* Mg₂Zr₂Zn(001) (space group I4/mmm, #139), slab thickness = 10.3 Å: TM density of states within about 0.2 eV of the Fermi level 0.733 states/eV per atom
* LaRu₂NiGa₄(101̄0) (space group R3̄m, #166), slab thickness = 6.0 Å: HSE12s density of states within about 0.2 eV of the Fermi level 0.404 states/eV per atom
* PdSbF₆(001) (space group Fm3̄m, #225), slab thickness = 8.3 Å: r2SCAN density of states within about 0.2 eV of the Fermi level 0.753 states/eV per atom
* Ir₂Si(111) (space group Fm3̄m, #225), slab thickness = 12.9 Å: r2SCAN density of states within about 0.2 eV of the Fermi level 0.786 states/eV per atom